First-principles data

Q: What does r2SCAN give for AlIrMgLi [R-3m]?
A: The Drude plasma frequency calculated with r2SCAN is 5.79 eV, the r2SCAN square-wire resistivity ρ (w = 8 nm, T = 300 K) is 18.7 μΩ cm, the ρ_ph(77 K) from Ziman's formula with r2SCAN is 1.34 μΩ cm, the phonon-limited temperature coefficient of resistivity α (r2SCAN, 300 K) is 0.38 % per K, the Drude momentum relaxation time at T = 300 K calculated with r²SCAN is 16.1 fs and the r2SCAN electrical resistivity anisotropy ratio (max/min) is 1.92.

Q: What does r2SCAN give for B2 ThSe?
A: The Drude plasma frequency calculated with r2SCAN is 4.88 eV, the r2SCAN square-wire resistivity ρ (w = 8 nm, T = 300 K) is 11.2 μΩ cm, the ρ_ph(77 K) from Ziman's formula with r2SCAN is 1.03 μΩ cm, the phonon-limited temperature coefficient of resistivity α (r2SCAN, 300 K) is 0.35 % per K, the Drude momentum relaxation time at T = 300 K calculated with r²SCAN is 35.7 fs and the r2SCAN electrical resistivity anisotropy ratio (max/min) is 1.

Task: estimate the r2SCAN result for Ni2CaP2 [I4/mmm].
Answer: Drude plasma frequency calculated with r2SCAN 4.70 eV, r2SCAN square-wire resistivity ρ (w = 8 nm, T = 300 K) 20.4 μΩ cm, ρ_ph(77 K) from Ziman's formula with r2SCAN 1.79 μΩ cm, phonon-limited temperature coefficient of resistivity α (r2SCAN, 300 K) 0.38 % per K, Drude momentum relaxation time at T = 300 K calculated with r²SCAN 15.7 fs and ratio of the largest to the smallest principal resistivity 1.91

Task: estimate the r2SCAN result for Al3Ir [P6_3/mmc].
Answer: Drude plasma frequency calculated with r2SCAN 3.42 eV, r2SCAN square-wire resistivity ρ (w = 8 nm, T = 300 K) 74.3 μΩ cm, ρ_ph(77 K) from Ziman's formula with r2SCAN 4.14 μΩ cm, phonon-limited temperature coefficient of resistivity α (r2SCAN, 300 K) 0.37 % per K, Drude momentum relaxation time at T = 300 K calculated with r²SCAN 16.2 fs and r2SCAN electrical resistivity anisotropy ratio (max/min) 1.31

Task: estimate the r2SCAN result for Al3Pt2 [P-3m1].
Answer: Drude plasma frequency calculated with r2SCAN 5.55 eV, r2SCAN square-wire resistivity ρ (w = 8 nm, T = 300 K) 20.4 μΩ cm, ρ_ph(77 K) from Ziman's formula with r2SCAN 0.76 μΩ cm, phonon-limited temperature coefficient of resistivity α (r2SCAN, 300 K) 0.39 % per K, Drude momentum relaxation time at T = 300 K calculated with r²SCAN 26.6 fs and ratio of the largest to the smallest principal resistivity 1.82

Q: What does r2SCAN give for OsLi2Si [F-43m]?
A: The Drude plasma frequency calculated with r2SCAN is 6.22 eV, the r2SCAN square-wire resistivity ρ (w = 8 nm, T = 300 K) is 24.6 μΩ cm, the ρ_ph(77 K) from Ziman's formula with r2SCAN is 1.60 μΩ cm, the temperature coefficient of the phonon-limited resistivity at 300 K is 0.387 % per K, the Drude momentum relaxation time at T = 300 K calculated with r²SCAN is 12.2 fs and the r2SCAN electrical resistivity anisotropy ratio (max/min) is 1.

Task: estimate the r2SCAN result for beta-NiH.
Answer: Drude plasma frequency calculated with r2SCAN 5.84 eV, r2SCAN square-wire resistivity ρ (w = 8 nm, T = 300 K) 15.4 μΩ cm, ρ_ph(77 K) from Ziman's formula with r2SCAN 0.35 μΩ cm, temperature coefficient of the phonon-limited resistivity at 300 K 0.57 % per K, Drude momentum relaxation time at T = 300 K calculated with r²SCAN 28.4 fs and r2SCAN electrical resistivity anisotropy ratio (max/min) 1

Q: What does r2SCAN give for BeMnTi2 [Fm-3m]?
A: The Drude plasma frequency calculated with r2SCAN is 3.32 eV, the r2SCAN square-wire resistivity ρ (w = 8 nm, T = 300 K) is 48.5 μΩ cm, the ρ_ph(77 K) from Ziman's formula with r2SCAN is 2.56 μΩ cm, the phonon-limited temperature coefficient of resistivity α (r2SCAN, 300 K) is 0.41 % per K, the Drude relaxation time at 300 K is 16.1 fs and the r2SCAN electrical resistivity anisotropy ratio (max/min) is 1.

Task: estimate the r2SCAN result for 1T-NiTe2 [P-3m1].
Answer: Drude plasma frequency calculated with r2SCAN 4.68 eV, r2SCAN square-wire resistivity ρ (w = 8 nm, T = 300 K) 42.8 μΩ cm, ρ_ph(77 K) from Ziman's formula with r2SCAN 5.22 μΩ cm, phonon-limited temperature coefficient of resistivity α (r2SCAN, 300 K) 0.35 % per K, Drude momentum relaxation time at T = 300 K calculated with r²SCAN 8.6 fs and ratio of the largest to the smallest principal resistivity 1.08